Simulation summary

1. Cr2Si (space group I4/mcm), (211) surface: r²SCAN work function 4.46 eV
2. RbWO3 (space group Pm-3m), (310) surface: GGA-PBEsol work function 3.20 eV
3. TiTaMo4 (space group P4/mmm), (111) surface: r²SCAN work function 4.14 eV
4. Ni2Al5Ge (space group P2_1/m), (100) surface, no spin: r²SCAN work function 4.50 eV
5. Co6AlGe (space group P4/mmm), (001) surface: r²SCAN work function 4.34 eV
6. Pd4PtIn2Al (space group Pbam), (201) surface: r2SCAN+rVV10 work function 4.77 eV
7. Zr2WRe3 (space group R-3m), (01-12) surface: r²SCAN work function 4.11 eV
8. MgFe2Ir4Be (space group I4_1/amd), (102) surface: r²SCAN work function 4.80 eV
9. Na14Li (space group I4/m), (101) surface: r²SCAN work function 2.67 eV
10. Heusler LiNi2Ge, (110) surface: r²SCAN work function 4.07 eV
11. Ca7Ag24BeF48 (space group Cm), (010) surface: r²SCAN work function 5.85 eV
12. HfCu3 (space group P6_3/mmc), (11-20) surface: r²SCAN work function 4.39 eV
13. Sc4InN3 (space group P63/mmc), (10-10) surface: r²SCAN work function 3.05 eV
14. Ni2Ga2Ge (space group P-3m1), (10-10) surface, no spin: r²SCAN work function 4.74 eV
15. FeB-type TiB, (210) surface: r²SCAN work function 4.21 eV
16. Ba2PdPb (space group P21/m), (101) surface: GGA-PBEsol work function 2.48 eV
17. TaMo2Te4 (space group P-1), (110) surface: r²SCAN work function 4.97 eV
18. NiCu3 (space group Pm-3m), (111) surface, no spin: r²SCAN work function 4.89 eV
19. CaNdSc4O8 (space group P2_1/c), (010) surface: r²SCAN work function 3.35 eV
20. CuBe3 (space group P-4m2), (001) surface: r²SCAN work function 4.79 eV
21. Ba2TiTaO6 (space group Fm-3m), (211) surface: r²SCAN work function 2.49 eV
22. SrCa2Be2ZnSi3 (space group Cmcm), (011) surface: DFT-LDA work function 3.73 eV
23. Mn4SiB4 (space group Immm), (001) surface: r²SCAN work function 4.95 eV
24. Na2As7Te12 (space group C2/m), (001) surface: r²SCAN work function 5.22 eV
25. MoB2 (space group C2/m), (001) surface: r²SCAN work function 6.47 eV
26. ZrFe4Si2 (space group Pnnm), (211) surface: r²SCAN work function 4.30 eV
27. NaCl-type AmTe, (100) surface: r²SCAN work function 3.14 eV
28. LiCe2Os3 (space group C2/m), (001) surface: r²SCAN work function 2.61 eV
29. V2Mn3As3 (space group P63/mcm), (10-10) surface: r2SCAN+rVV10 work function 3.99 eV
30. Ba3Cu4Si2 (space group Cmmm), (201) surface: r²SCAN work function 2.75 eV
31. WFeGe (space group F-43m), (110) surface, no spin: r²SCAN work function 4.62 eV
32. RuIr3Ga4 (space group Im-3m), (100) surface: r²SCAN work function 4.58 eV